Calculations on CdSn3S4 in P-43m with PET-OMat-S (machine-learned potential) (remark: doubtful: the cell is unstable against strain in DFT) yield a single-crystal elastic constant C11 of 38.17 GPa, a single-crystal elastic constant C12 of 39.07 GPa and a single-crystal elastic constant C44 of -24.76 GPa. Calculations on Y4N2STe2 in C2/m with r²SCAN yield a calculated Eg of 1.18 eV.